Calculated properties

transition-state theory on ωB97M-V//r²SCAN+rVV10 predicts that HfI4 adsorbed on a full inhibitor layer of (dimethylamino)trimethylsilane (bound by SiMe3(NMe2) + H* → SiC3H9* + C2H7N; 2.8 per nm²) on OH-terminated amorphous SiO2 (4.1 OH nm⁻²) (supercell area of 1.45 nm²) (remark: not checked against measurements; one patch of a glass that a learned potential made; the slab has a lower form; with estimated vibrations) has a log10 of the rate coefficient for molecular desorption in s⁻¹ at 150 °C of 12.5.